rev-vdW-DF2 predicts that NH₃ on Cp-precovered Ru(0001) (1.3 Cp/nm²) (A = 1.59 nm²) (remark: this method missed its lab check on clean surfaces) has an energy of adsorption (negative = exothermic) of -1.02 eV.
rev-vdW-DF2//r2SCAN+rVV10 gives Si(100)-(2×1) with one H on each dimer atom and adsorbed SiCl₂ (molecular adsorption, coverage 0.85 nm⁻²) (remark: not checked against measurements; at best metastable, as a reacted form is lower in r2SCAN+rVV10) an adsorption energy, defined as E(adsorbate/surface) − E(surface) − E(free adsorbate) of -0.55 eV.
ωB97M-V//r2SCAN+rVV10 predicts that SiH2(NHtBu)2 adsorbed on bare monoclinic HfO2(-111) (molecular adsorption, coverage 0.76 nm⁻²) (remark: not checked against measurements; at best metastable, as a reacted form is lower in r2SCAN+rVV10) has an adsorption energy, defined as E(adsorbate/surface) − E(surface) − E(free adsorbate) of -2.60 eV.
optB88-vdW//rev-vdW-DF2 predicts that SiH₄ adsorbed on the Rh(111) surface precovered with 7.0 × 10^14 Cl atoms/cm² (A = 1.01 nm²) (remark: the same calculation in rev-vdW-DF2 missed its lab check on clean surfaces; an adsorbed state may be short-lived; it may split as it lands) has an energy of adsorption (negative = exothermic) of -0.95 eV.